First-principles data

r2SCAN on r2SCAN+rVV10 geometries predicts that a C atom (in C12H30HfN3; bonded to 2 H, N and C; one of 5 alike) of the adsorbed product of the step O-H* + Hf(NEt2)4 → O-Hf(NEt2)3* + HNEt2 on hydroxylated monoclinic HfO2 (-111) facet with 2.3 terminal OH and 2.3 μ-OH groups per nm² (coverage 0.76 per nm²) (remark: the product may have lower forms) has a Bader charge of C (ground state) of 0.42 e, a Bader charge of C (with the core hole, counting its charge) of -0.74 e, an adsorbate's gain of Bader electrons with the core hole (which overstates the charge transfer) of 0.13 and a range of the initial-state C 1s shifts over the like atoms (highest less lowest) of 0.36 eV. r2SCAN on r2SCAN+rVV10 geometries gives a C atom (bonded to 3 H and N; one of 2 alike) of intact adsorbed 1,3-dimethylimidazol-2-ylidene on pristine Cu(111) (coverage 1.14 per nm²) a Bader charge of C (ground state) of 0.30 e. r2SCAN on r2SCAN+rVV10 geometries gives a C atom (bonded to 3 H and C; one of 4 alike) of gaseous bis(acetylacetonato)platinum (Pt(acac)2) (isolated molecule) a Bader charge of C (ground state) of -0.04 e and a Bader charge of C (with the core hole, counting its charge) of -1.12 e. r2SCAN on r2SCAN+rVV10 geometries gives a C atom (bonded to 3 H and C; one of 6 alike) of gaseous tris(acetylacetonato)cobalt (Co(acac)3) (isolated molecule) a Bader charge of C (ground state) of 0.01 e and a Bader charge of C (with the core hole, counting its charge) of -1.11 e. r²SCAN gives vacancy-trapped carbon in iridium (Ir) (space group No. 225) (C next to 5 Ir) a Bader charge of C of -0.54 e and a Bader volume of C of 7.7 Å³. r2SCAN on r2SCAN+rVV10 geometries gives a C atom (bonded to H, 2 C and Zr; one of 5 alike) of intact adsorbed ZrCp(NMe2)3 on pristine Ru(0001) (coverage 0.99 per nm²) a Bader charge of C (ground state) of -0.17 e and a range of the initial-state C 1s shifts over the like atoms (highest less lowest) of 0.10 eV. r2SCAN on r2SCAN+rVV10 geometries gives a C atom (in C6H15NSi; bonded to H, N and 2 C; one of 2 alike) of reacted SiH3(NiPr2) (split into C6H16NSi (on N and Ta) and H (on Ta)) on clean, distorted cubic TaN(100) surface (coverage 0.65 per nm²) (remark: the thin slab distorts; the surface is metastable, as it has a lower form; other products may be lower) a Bader charge of C (ground state) of 0.27 e, a Bader charge of C (with the core hole, counting its charge) of -0.74 e, an adsorbate's gain of Bader electrons with the core hole (which overstates the charge transfer) of 0.43 and a range of the initial-state C 1s shifts over the like atoms (highest less lowest) of 0.11 eV. r2SCAN on r2SCAN+rVV10 geometries predicts that a C atom (bonded to 3 H and Si; one of 3 alike) of intact adsorbed SiHMe3 on bare non-crystalline InGaZnO4 (coverage 0.86 per nm²) (remark: one small patch, and a learned potential made the glass; at best metastable, as a reacted form is lower) has a Bader charge of C (ground state) of -0.78 e, a Bader charge of C (with the core hole, counting its charge) of -1.43 e, an adsorbate's gain of Bader electrons with the core hole (which overstates the charge transfer) of 0.11 and a range of the initial-state C 1s shifts over the like atoms (highest less lowest) of 0.06 eV. r2SCAN on r2SCAN+rVV10 geometries predicts that a C atom (in a molecule with no bond to the surface; bonded to 3 H and C; one of 6 alike) of intact adsorbed SiH2(NHtBu)2 on amorphous SiO2 with 4.1 OH per nm² (coverage 0.69 per nm²) (remark: one small patch, and a learned potential made the glass; the surface is metastable, as it has a lower form) has a Bader charge of C (ground state) of 0.11 e, a Bader charge of C (with the core hole, counting its charge) of -1.10 e, an adsorbate's gain of Bader electrons with the core hole (which overstates the charge transfer) of 0.06 and a range of the initial-state C 1s shifts over the like atoms (highest less lowest) of 0.52 eV. r2SCAN on r2SCAN+rVV10 geometries gives a C atom (in C2H6In; bonded to 3 H and In; one of 2 alike) of reacted InMe3 (split into C2H6In (on Ge) and CH3 (on Ge)) on clean Ge(100)-p(2×2) surface with asymmetric dimers (coverage 0.78 per nm²) (remark: other products may be lower) a Bader charge of C (ground state) of -0.41 e, a Bader charge of C (with the core hole, counting its charge) of -1.23 e, an adsorbate's gain of Bader electrons with the core hole (which overstates the charge transfer) of 0.35 and a range of the initial-state C 1s shifts over the like atoms (highest less lowest) of 0.09 eV. r2SCAN on r2SCAN+rVV10 geometries predicts that a C atom (in C5H2F5O2; bonded to 2 C and O; one of 2 alike) of reacted hexafluoroacetylacetone (enol) (split into C5H2F5O2 (on Ti) and F (on Ti)) on clean TiN(100) surface (coverage 0.86 per nm²) (remark: other products may be lower) has a Bader charge of C (ground state) of 0.71 e, a Bader charge of C (with the core hole, counting its charge) of -0.67 e and an adsorbate's gain of Bader electrons with the core hole (which overstates the charge transfer) of 0.73. r2SCAN on r2SCAN+rVV10 geometries predicts that a C atom (bonded to H and 2 C, and to Ru of the surface; one of 2 alike) of intact adsorbed (2,4-dimethylpentadienyl)(ethylcyclopentadienyl)ruthenium on clean RuAl(110) surface (coverage 1.00 per nm²) (remark: partly dissociated, with a bond stretched by over 18%) has a Bader charge of C (ground state) of -0.22 e, a Bader charge of C (with the core hole, counting its charge) of -1.21 e, an adsorbate's gain of Bader electrons with the core hole (which overstates the charge transfer) of 0.86 and a range of the initial-state C 1s shifts over the like atoms (highest less lowest) of 0.06 eV.